DFT results

At the DD-r²SCAN level, a Cl dopant on an As site (Cl_As) in gallium arsenide (GaAs) (spin state with total moment 0 μB for defect charge +2 and 1 μB for defect charge +1) (remark: one charge is never the lowest (negative U); such values missed their lab check) shows an optical ionization energy (vertical) for electron detrapping from charge +1 of 0.65 eV and an Eem for hole capture at q = +1 (vertical, if radiative) of 0.69 eV.

At the DFT (r2SCAN) level, a Ti vacancy defect (Vac_Ti) in anatase titanium dioxide (N↑ − N↓ equivalent to 1 μB at q = -1 and 0 μB at q = -2, higher-lying local minimum at q = -2) (remark: one charge is never the lowest (negative U); such energies were too low in their lab check) shows an optical ionization energy (vertical) for electron detrapping from charge -2 of 2.26 eV.

At the HISS level, a Cl dopant on an O site (Cl_O) in monoclinic zirconium dioxide in P21/c (3-fold Zr-coordinated O site, mean distance 2.09 Å, total magnetic moment 0 μB for q = +1 and 1 μB for q = 0) (remark: such values missed their lab check) shows an optical ionization energy (vertical) for electron detrapping from charge 0 of 1.53 eV.

According to DFT (r2SCAN), a Cr dopant on a Sn site (Cr_Sn) in tetragonal rutile tin dioxide (spin state with total moment 2 μB for defect charge 0 and 3 μB for defect charge -1) (remark: such energies were too low in their lab check) has an optical ionization energy (vertical) for electron detrapping from charge -1 of 1.22 eV and an Eem for hole capture at q = -1 (vertical, if radiative) of 0.55 eV.

According to DD-r²SCAN, the O self-interstitial (O_i) in magnesium oxide (MgO) (spin state with total moment 0 μB for defect charge 0 and 1 μB for defect charge -1) (remark: a lower electronic state was found; one charge is never the lowest (negative U); such values missed their lab check) has an optical ionization energy (vertical) for electron detrapping from charge -1 of 5.81 eV and an Eem for hole capture at q = -1 (vertical, if radiative) of 2.81 eV.

According to DFT (r2SCAN), the Ba–H complex (Ba_Hf–H_i) in baddeleyite-type hafnia (N↑ − N↓ equivalent to 1 μB at q = 0 and 0 μB at q = -1, higher-lying local minimum at q = -1) (remark: one charge is never the lowest (negative U); the host also self-traps holes; such energies were too low in their lab check) has a vertical photoionization energy for hole emission from charge state 0 of 2.17 eV.

According to hybrid DFT (HSE06), the Bi–S complex (Bi_Ge–S_Ge) in germanium (Ge) (spin state with total moment 0 μB for defect charge +1 and 1 μB for defect charge 0) (remark: it has rearranged away from the named sites; one charge is never the lowest (negative U); such energies were too low in their lab check) has an optical ionization energy (vertical) for electron detrapping from charge 0 of 0.41 eV and an Eem for hole capture at q = 0 (vertical, if radiative) of 0.39 eV.

At the hybrid DFT (HSE06) level, Si on Hf's site next to a vacancy of O in HfZrO4 in Pc (on the O site with 2 Hf + 1 Zr neighbours at a mean 2.11 Å, net spin 1 μB at charge -1 and 0 μB at charge -2) (remark: it has rearranged away from the named sites; such energies were too low in their lab check) shows an optical ionization energy (vertical) for electron detrapping from charge -2 of 1.83 eV.